Relaxed structures from a DFT study of In on Ga's site at the Ga core of the 30° Shockley partial in GaP (F-43m)

They can include metastable forms and reference structures, such as a clean host or a free molecule. Learned potentials proposed many of the starting structures, and made any amorphous part.

The defect in the dipole's cell (Ga287InP288, charge +2), relaxed in r2SCAN:
576
Lattice="20.6184 -18.908 0.9328 19.5518 18.908 -0.8187 0 0 15.4207" pbc="T T T"
P 12.017 9.036 -0.343
Ga 27.62 9.83 -0.277
P 16.536 5.891 -0.174
Ga 25.433 6.683 -0.183
P 18.74 9.032 -0.159
P 25.41 9.035 -0.197
Ga 14.261 9.816 -0.229
Ga 20.966 9.815 -0.15
P 14.285 12.188 -0.212
P 21.069 2.741 -0.058
Ga 16.6 3.536 -0.107
Ga 23.278 3.533 -0.075
P 23.222 5.889 -0.138
Ga 18.765 6.673 -0.141
P 20.969 12.175 -0.122
Ga 16.529 12.968 -0.136
Ga 23.19 12.959 -0.147
P 16.589 15.334 -0.06
P 23.214 15.318 -0.078
Ga 18.834 16.132 -0.031
P 12.474 -0.443 0.142
Ga 14.63 0.395 0.056
Ga 21.185 0.384 0.053
Ga 12.496 -2.807 0.277
Ga 25.804 -2.764 0.25
P 28.143 -6.708 0.394
Ga 10.317 -6.056 0.449
P 30.285 -3.523 0.384
Ga 30.376 -5.9 0.482
P 10.348 -3.743 0.455
P 8.071 -6.739 0.568
Ga 5.865 -2.791 0.684
In 32.668 -2.711 0.812
P 5.906 -0.414 0.817
Ga 3.758 0.422 0.919
P 39.624 -0.405 1.04
Ga 37.422 0.404 1.095
P 4.061 2.77 1.15
P 32.859 -0.22 1.212
Ga 6.332 3.537 1.217
P 6.386 5.899 1.318
Ga 33.165 3.631 1.443
P 33.204 5.972 1.476
Ga 8.641 6.65 1.502
P 9.214 -0.602 1.614
P 10.988 2.693 1.625
P 30.944 2.93 1.633
Ga 28.746 6.754 1.63
P 28.742 9.091 1.637
Ga 10.895 9.844 1.56
Ga 13.216 3.525 1.734
P 13.164 5.886 1.659
P 26.555 5.912 1.737
Ga 15.402 6.67 1.737
P 15.388 9.033 1.711
Ga 24.298 9.816 1.74
P 17.727 2.744 1.845
Ga 26.596 3.556 1.809
P 19.885 5.887 1.796
Ga 22.106 6.673 1.79
P 22.08 9.03 1.774
Ga 17.623 9.816 1.765
P 17.639 12.18 1.793
P 24.295 12.171 1.764
Ga 19.87 12.968 1.815
P 28.888 -0.392 1.932
P 24.399 2.747 1.857
Ga 19.947 3.53 1.859
P 19.921 15.33 1.889
Ga 22.148 16.129 1.876
P 15.657 -0.4 2.036
P 22.313 -0.408 1.992
Ga 11.306 0.371 1.995
Ga 17.868 0.391 1.998
Ga 24.511 0.391 1.976
P 18.01 -16.137 2.109
Ga 20.239 -15.342 2.08
P 20.229 -3.546 2.112
Ga 15.781 -2.757 2.135
Ga 22.448 -2.765 2.12
P 20.298 -12.982 2.159
Ga 15.872 -12.166 2.219
Ga 22.531 -12.2 2.173
P 15.87 -9.815 2.243
P 22.548 -9.838 2.202
Ga 24.784 -9.063 2.248
Ga 18.093 -9.038 2.202
P 18.067 -6.682 2.187
P 24.771 -6.698 2.225
Ga 20.29 -5.903 2.175
P 13.576 -3.558 2.222
P 26.941 -3.548 2.22
Ga 13.615 -5.915 2.262
Ga 27.005 -5.915 2.297
Ga 9.191 -2.889 2.306
Ga 29.159 -2.728 2.265
Ga 30.918 0.678 2.252
P 29.28 -9.876 2.394
Ga 11.419 -9.061 2.372
P 11.406 -6.716 2.398
P 31.534 -6.677 2.445
Ga 6.957 -5.96 2.509
P 6.976 -3.609 2.559
Ga 7.211 0.388 2.628
Ga 33.798 -5.947 2.657
P 33.912 -3.594 2.82
Ga 36.143 -2.781 2.835
P 2.731 -0.41 2.85
Ga 0.536 0.405 2.898
P 36.336 -0.413 3.011
Ga 34.163 0.411 3.104
P 7.5 2.705 3.133
P 34.26 2.788 3.322
Ga 32.098 6.744 3.423
Ga 9.781 3.437 3.478
P 9.775 5.827 3.46
P 12.018 9.032 3.513
Ga 29.874 3.729 3.572
P 29.858 6.043 3.552
Ga 12.014 6.652 3.562
Ga 14.265 9.801 3.634
Ga 27.628 9.846 3.582
P 14.353 2.739 3.704
P 27.729 2.765 3.719
P 16.53 5.885 3.682
P 23.228 5.893 3.718
Ga 18.761 6.671 3.715
Ga 25.439 6.692 3.669
P 18.741 9.032 3.696
P 25.416 9.045 3.658
Ga 20.969 9.819 3.705
P 14.292 12.165 3.657
P 20.98 12.181 3.732
Ga 16.53 12.959 3.726
Ga 23.205 12.971 3.708
P 21.076 2.744 3.797
Ga 16.589 3.526 3.752
Ga 23.284 3.536 3.778
P 16.608 15.323 3.82
P 23.257 15.335 3.775
Ga 18.839 16.127 3.839
P 19.008 -0.402 3.922
P 25.611 -0.406 3.93
Ga 14.479 0.39 3.934
Ga 21.211 0.389 3.913
Ga 27.799 0.385 3.871
P 21.336 -16.138 4
Ga 23.577 -15.342 4.016
Ga 19.115 -2.759 4.032
P 12.235 -0.418 4.039
Ga 16.919 -15.326 4.056
P 16.97 -12.968 4.127
P 23.643 -12.982 4.102
Ga 19.195 -12.185 4.095
P 19.203 -9.827 4.126
Ga 21.431 -9.048 4.127
P 21.41 -6.688 4.111
Ga 16.957 -5.901 4.117
Ga 23.64 -5.913 4.138
P 23.576 -3.553 4.072
P 16.903 -3.546 4.059
Ga 12.442 -2.769 4.136
Ga 25.796 -2.761 4.112
Ga 25.887 -12.205 4.168
P 25.917 -9.837 4.188
Ga 14.764 -9.039 4.182
P 14.741 -6.689 4.174
P 28.172 -6.675 4.245
P 30.446 -3.449 4.237
P 12.549 -9.829 4.266
Ga 28.161 -9.057 4.294
Ga 10.261 -5.894 4.314
Ga 30.412 -5.847 4.333
P 10.223 -3.506 4.325
P 8.062 -6.712 4.427
Ga 5.937 -2.792 4.534
P 6.182 -0.424 4.63
Ga 32.742 -2.744 4.675
Ga 3.935 0.396 4.745
Ga 31.013 0.642 4.745
P 39.596 -0.411 4.916
P 33.065 -0.406 5.027
Ga 37.41 0.407 4.968
P 4.09 2.758 4.996
Ga 6.349 3.527 5.057
P 6.396 5.894 5.162
Ga 33.197 3.643 5.265
P 33.215 5.98 5.328
Ga 8.645 6.653 5.348
P 31.002 2.889 5.434
Ga 10.896 9.847 5.412
P 10.945 2.669 5.505
P 13.152 5.869 5.519
Ga 28.746 6.76 5.496
P 28.742 9.095 5.5
Ga 13.195 3.501 5.599
Ga 26.6 3.557 5.626
P 19.886 5.888 5.65
P 26.556 5.914 5.591
Ga 15.396 6.656 5.596
Ga 22.106 6.673 5.643
P 15.388 9.019 5.571
P 22.079 9.029 5.629
Ga 17.623 9.809 5.622
Ga 24.296 9.812 5.595
P 24.29 12.166 5.625
P 17.731 2.744 5.696
P 24.403 2.749 5.713
Ga 19.949 3.531 5.711
P 17.643 12.173 5.651
Ga 19.874 12.965 5.669
P 19.935 15.328 5.746
Ga 22.16 16.135 5.723
P 15.675 -0.405 5.834
P 29.083 -0.339 5.771
Ga 17.879 0.391 5.821
Ga 24.52 0.394 5.845
Ga 20.238 -15.336 5.937
P 22.319 -0.404 5.866
P 18.011 -16.135 5.963
P 20.299 -12.976 6.015
Ga 22.531 -12.189 6.028
P 18.069 -6.679 6.048
Ga 20.292 -5.901 6.033
P 13.577 -3.563 6.043
P 20.231 -3.543 5.976
Ga 15.781 -2.761 5.974
Ga 22.451 -2.762 5.981
Ga 11.178 0.362 6.044
Ga 15.881 -12.162 6.069
P 15.875 -9.812 6.102
P 22.554 -9.828 6.057
Ga 24.791 -9.05 6.104
Ga 18.097 -9.035 6.059
P 24.787 -6.684 6.078
Ga 13.619 -5.918 6.102
Ga 27.024 -5.896 6.144
P 26.997 -3.524 6.056
Ga 29.231 -2.689 6.084
P 29.282 -9.872 6.245
Ga 11.419 -9.063 6.192
P 11.408 -6.72 6.189
P 31.534 -6.675 6.296
Ga 6.952 -5.97 6.381
Ga 9.16 -2.886 6.375
Ga 33.789 -5.936 6.501
P 6.952 -3.624 6.454
P 33.849 -3.567 6.593
P 2.76 -0.401 6.649
Ga 36.111 -2.778 6.677
Ga 0.557 0.406 6.721
Ga 7.082 0.407 6.681
P 36.316 -0.411 6.893
Ga 34.145 0.439 6.937
P 7.462 2.734 7.009
P 9.156 -0.596 7.061
P 34.263 2.795 7.162
Ga 9.758 3.458 7.347
P 9.767 5.841 7.317
Ga 32.098 6.757 7.267
Ga 29.881 3.642 7.357
P 29.88 5.981 7.393
Ga 12.011 6.656 7.417
P 12.017 9.036 7.365
Ga 27.62 9.832 7.443
P 16.537 5.887 7.537
Ga 25.433 6.683 7.521
P 25.41 9.035 7.515
Ga 14.262 9.809 7.483
P 14.289 12.18 7.502
P 14.375 2.738 7.557
P 27.72 2.786 7.564
Ga 16.599 3.533 7.603
Ga 23.28 3.535 7.629
P 23.222 5.891 7.574
Ga 18.765 6.671 7.57
P 18.743 9.029 7.553
Ga 20.968 9.814 7.56
P 20.973 12.173 7.59
Ga 16.532 12.963 7.578
Ga 23.192 12.959 7.565
P 23.22 15.318 7.635
Ga 27.893 0.439 7.658
P 21.07 2.743 7.653
P 16.596 15.33 7.661
Ga 18.841 16.131 7.687
P 21.343 -16.137 7.85
P 18.974 -0.399 7.782
P 25.697 -0.397 7.769
Ga 14.628 0.394 7.766
Ga 21.188 0.387 7.771
Ga 16.933 -15.327 7.91
Ga 23.585 -15.344 7.862
P 23.647 -12.983 7.95
P 16.886 -3.54 7.916
P 23.605 -3.542 7.921
Ga 19.101 -2.755 7.887
Ga 25.836 -2.757 7.949
P 12.473 -0.443 7.852
P 16.973 -12.97 7.981
Ga 19.198 -12.185 7.951
Ga 25.892 -12.215 8.017
P 19.208 -9.826 7.981
P 25.918 -9.844 8.041
Ga 14.754 -9.035 8.036
Ga 21.437 -9.044 7.982
P 14.726 -6.682 8.032
P 21.421 -6.683 7.965
Ga 16.946 -5.897 7.973
Ga 23.652 -5.905 7.99
Ga 12.495 -2.807 7.988
P 12.53 -9.805 8.12
Ga 28.16 -9.064 8.148
P 28.168 -6.68 8.099
P 30.424 -3.467 8.093
Ga 10.316 -6.054 8.161
Ga 30.408 -5.866 8.189
P 10.347 -3.742 8.166
P 8.071 -6.737 8.285
Ga 5.87 -2.79 8.397
Ga 32.698 -2.783 8.488
P 5.907 -0.414 8.531
Ga 3.76 0.423 8.635
P 32.963 -0.407 8.815
P 39.631 -0.406 8.77
Ga 37.431 0.404 8.824
P 4.061 2.771 8.862
Ga 6.332 3.538 8.928
P 6.386 5.9 9.028
Ga 33.222 3.646 9.11
Ga 30.981 0.642 9.222
P 33.212 5.979 9.173
Ga 8.641 6.651 9.211
P 9.214 -0.602 9.325
P 10.987 2.693 9.335
P 30.994 2.923 9.308
Ga 28.759 6.729 9.336
Ga 10.895 9.839 9.269
Ga 13.215 3.524 9.444
P 13.163 5.885 9.369
P 26.558 5.914 9.444
Ga 15.403 6.665 9.447
P 15.391 9.025 9.419
P 28.748 9.072 9.352
Ga 26.593 3.562 9.485
P 19.884 5.888 9.507
Ga 22.104 6.674 9.499
P 22.079 9.03 9.486
Ga 17.624 9.813 9.476
Ga 24.297 9.815 9.45
P 17.642 12.176 9.504
P 24.296 12.17 9.476
Ga 19.873 12.965 9.526
P 17.725 2.744 9.556
P 24.403 2.748 9.562
Ga 19.945 3.531 9.567
P 19.93 15.327 9.6
Ga 22.155 16.129 9.587
P 15.653 -0.4 9.746
P 22.34 -0.403 9.7
P 28.992 -0.387 9.688
Ga 11.306 0.371 9.705
Ga 17.863 0.391 9.707
Ga 24.549 0.393 9.674
P 18.016 -16.137 9.821
Ga 20.246 -15.339 9.793
P 20.235 -3.542 9.82
Ga 15.779 -2.757 9.845
Ga 22.456 -2.761 9.823
P 20.301 -12.979 9.87
Ga 15.883 -12.164 9.921
Ga 22.535 -12.196 9.883
P 22.554 -9.833 9.912
Ga 18.096 -9.036 9.91
P 18.07 -6.681 9.897
P 24.784 -6.688 9.933
Ga 20.294 -5.9 9.883
P 13.574 -3.559 9.933
P 26.989 -3.534 9.917
P 15.873 -9.815 9.951
Ga 24.791 -9.056 9.957
Ga 13.614 -5.916 9.972
Ga 27.021 -5.908 10.002
Ga 9.192 -2.889 10.018
Ga 29.234 -2.756 9.969
P 29.279 -9.875 10.103
Ga 11.419 -9.064 10.08
P 11.405 -6.719 10.109
P 31.531 -6.683 10.153
Ga 6.957 -5.957 10.223
Ga 33.784 -5.936 10.349
P 6.977 -3.608 10.272
Ga 7.214 0.389 10.339
P 33.833 -3.559 10.411
Ga 36.099 -2.782 10.52
P 2.73 -0.41 10.567
Ga 0.536 0.405 10.62
P 36.267 -0.408 10.723
Ga 34.094 0.454 10.787
P 7.5 2.706 10.843
P 34.251 2.804 11.023
Ga 32.106 6.733 11.127
Ga 9.781 3.437 11.188
P 9.775 5.827 11.17
P 12.016 9.03 11.222
Ga 29.849 3.65 11.265
P 29.878 5.979 11.254
Ga 12.014 6.65 11.272
Ga 14.263 9.802 11.331
Ga 27.629 9.841 11.289
P 14.288 12.168 11.344
P 14.352 2.739 11.415
P 27.697 2.784 11.429
P 16.529 5.885 11.393
P 23.226 5.893 11.426
Ga 18.76 6.67 11.426
Ga 25.436 6.691 11.376
P 18.741 9.031 11.408
P 25.416 9.044 11.368
Ga 20.968 9.817 11.416
P 20.981 12.18 11.444
Ga 16.526 12.962 11.43
Ga 23.205 12.97 11.419
P 21.074 2.743 11.503
Ga 16.588 3.526 11.463
Ga 23.281 3.538 11.482
P 16.594 15.33 11.502
P 23.259 15.334 11.487
Ga 18.83 16.128 11.534
P 19.008 -0.403 11.626
P 25.656 -0.408 11.633
Ga 14.477 0.39 11.644
Ga 21.211 0.388 11.611
Ga 27.832 0.444 11.588
P 21.336 -16.138 11.714
Ga 23.577 -15.342 11.729
Ga 19.115 -2.76 11.739
P 12.233 -0.418 11.75
Ga 16.933 -15.327 11.765
P 16.966 -12.97 11.838
P 23.642 -12.983 11.814
Ga 19.195 -12.186 11.806
P 19.202 -9.827 11.835
Ga 21.432 -9.048 11.836
P 21.413 -6.687 11.819
Ga 16.955 -5.904 11.826
Ga 23.643 -5.912 11.844
P 16.903 -3.548 11.768
P 23.584 -3.549 11.772
Ga 12.442 -2.77 11.847
Ga 25.809 -2.769 11.803
Ga 25.885 -12.208 11.879
P 25.913 -9.841 11.899
Ga 14.762 -9.045 11.891
P 14.739 -6.694 11.884
P 12.546 -9.839 11.973
Ga 28.157 -9.067 12.005
P 28.164 -6.685 11.958
Ga 10.261 -5.896 12.024
P 10.224 -3.508 12.036
P 30.419 -3.482 11.968
P 8.062 -6.717 12.136
Ga 30.405 -5.882 12.051
Ga 5.938 -2.79 12.246
Ga 32.698 -2.779 12.324
P 6.185 -0.424 12.341
Ga 3.94 0.395 12.456
P 39.56 -0.408 12.624
P 32.939 -0.402 12.693
Ga 37.362 0.408 12.685
P 4.091 2.756 12.707
Ga 6.349 3.525 12.768
P 6.394 5.891 12.872
Ga 33.21 3.649 12.987
P 33.206 5.982 13.042
Ga 8.644 6.648 13.059
Ga 10.894 9.837 13.124
Ga 30.959 0.636 13.174
P 10.945 2.669 13.215
P 30.982 2.921 13.192
P 13.152 5.87 13.229
Ga 28.751 6.738 13.197
P 28.745 9.078 13.199
Ga 13.195 3.501 13.31
P 26.552 5.916 13.299
Ga 15.394 6.661 13.305
P 15.384 9.027 13.276
P 22.078 9.028 13.34
Ga 17.62 9.813 13.33
Ga 24.296 9.811 13.305
P 24.29 12.164 13.335
P 17.731 2.744 13.406
P 24.39 2.746 13.418
Ga 19.95 3.53 13.42
Ga 26.577 3.567 13.362
P 19.886 5.887 13.36
Ga 22.105 6.672 13.353
P 17.639 12.177 13.356
Ga 19.871 12.967 13.376
P 19.926 15.33 13.446
Ga 22.154 16.135 13.428
P 15.675 -0.406 13.543
Ga 17.878 0.39 13.528
Ga 24.508 0.391 13.539
Ga 20.234 -15.339 13.649
P 22.31 -0.408 13.558
P 28.959 -0.397 13.557
P 18 -16.136 13.68
P 20.292 -12.98 13.726
Ga 22.526 -12.194 13.739
Ga 20.29 -5.904 13.742
P 20.23 -3.546 13.681
Ga 15.781 -2.762 13.684
Ga 22.45 -2.765 13.684
Ga 15.879 -12.165 13.783
P 15.87 -9.815 13.812
P 22.547 -9.834 13.767
Ga 24.784 -9.061 13.814
Ga 18.094 -9.038 13.769
P 18.067 -6.682 13.757
P 24.773 -6.695 13.789
Ga 13.618 -5.921 13.812
P 13.578 -3.565 13.753
P 26.947 -3.546 13.765
Ga 29.176 -2.77 13.814
Ga 11.179 0.362 13.755
Ga 11.419 -9.071 13.902
P 11.408 -6.726 13.898
Ga 27.008 -5.919 13.859
P 29.279 -9.879 13.957
P 31.53 -6.687 14.013
Ga 6.951 -5.97 14.088
Ga 9.16 -2.886 14.085
Ga 33.79 -5.95 14.191
P 6.952 -3.625 14.164
P 33.876 -3.592 14.195
Ga 36.11 -2.778 14.364
P 2.755 -0.402 14.352
Ga 0.55 0.404 14.419
Ga 7.085 0.407 14.392
P 36.233 -0.403 14.597
Ga 34.052 0.475 14.716
P 7.464 2.734 14.72
P 9.158 -0.596 14.771
P 34.245 2.823 14.892
P 9.767 5.841 15.028
Ga 32.091 6.751 14.996
Ga 9.759 3.458 15.058
P 29.866 5.99 15.109
Ga 12.011 6.656 15.129
Ga 29.844 3.656 15.158
P 14.376 2.738 15.268
P 27.688 2.78 15.282
Ga 27.794 0.433 15.446
P 18.972 -0.401 15.488
P 25.62 -0.407 15.476
P 21.339 -16.141 15.558
Ga 16.923 -15.321 15.627
Ga 23.582 -15.348 15.571
P 23.582 -3.552 15.632
P 16.886 -3.542 15.625
Ga 19.102 -2.757 15.596
P 16.967 -12.966 15.697
P 23.641 -12.989 15.66
Ga 19.194 -12.185 15.664
Ga 25.886 -12.224 15.728
P 19.203 -9.828 15.692
Ga 14.752 -9.037 15.749
Ga 21.432 -9.049 15.693
P 14.725 -6.684 15.742
P 21.412 -6.69 15.676
Ga 16.945 -5.899 15.683
Ga 23.641 -5.914 15.703
P 25.907 -9.856 15.752
P 12.528 -9.809 15.832
Ga 28.147 -9.083 15.86
